DFT results

[GGA-PBE] TiCrO4 [Cmmm], (010) surface, 13.0 Å film: net moment = 0.33 μB/atom
[GGA-PBE] FeCo2Pt [Pmmm, orthorhombic], (110) facet, t_film = 4.2 Å: net moment = 1.70 μB/atom
[AM05] L12 Fe3Ni [Pm-3m, cubic]: net moment = 1.81 μB/atom
[GGA-PBE] TiTaO4 [I-4m2, tetragonal], (100) facet, t_film = 5.9 Å: net moment = 0.05 μB/atom